Calculated properties

formula & case & functional & remark & result \\
\hline
the gas-phase reaction In(NH2)2(NMe2) → In(NH2)(NMe2) + NH2 & - & PBE0-D3(BJ) & - & In-N distance to the leaving ligand in the reactant 2.028 Å; total Wiberg-Mayer bond order to the leaving ligand 0.91; relaxed force constant of the bond that breaks 239 N/m; Bader charge on the leaving ligand in the reactant -0.53 e; electronic dissociation energy to unrelaxed fragments 305 kJ/mol \\
the gas-phase dissociative ionization e⁻ + ReO3(OH) → ReO2(OH) + O⁺ + 2 e⁻ & - & CCSD(T)//ωB97X-D3(BJ) & not checked against measurements; some of this molecule's thresholds have a large triples correction & thermochemical threshold energy at 0 K 19.34 eV \\
clean (110) surface of molybdenum & Ru atom (bonded to 7 C, and to 4 Mo of the surface) of intact adsorbed (2,4-dimethylpentadienyl)(ethylcyclopentadienyl)ruthenium, surface concentration Γ = 0.89 nm⁻² & r²SCAN ΔSCF on r²SCAN+rVV10 geometries & not checked against measurements; partly dissociated, with a bond stretched by over 18%; less sure for a transition metal in a compound & core-level Ru 3d5/2 binding-energy shift (relative to Ru bonded to 10 C in gaseous Ru(EtCp)(dmpd), after adding the adsorbate-free surface's work function) -1.22 eV; initial-state part of the Ru 3d5/2 shift (relative to Ru bonded to 10 C in gaseous Ru(EtCp)(dmpd), after adding the adsorbate-free surface's work function) 1.42 eV; final-state (screening) part of the Ru 3d5/2 shift (relative to Ru bonded to 10 C in gaseous Ru(EtCp)(dmpd), after adding the adsorbate-free surface's work function) -2.64 eV \\
the gas-phase ion-pair formation e⁻ + AlH(NMe2) → Al(NMe2)⁺ + H⁻ + e⁻ & - & CCSD(T)//ωB97X-D3(BJ) & not checked against measurements & thermochemical threshold energy at 0 K 8.95 eV \\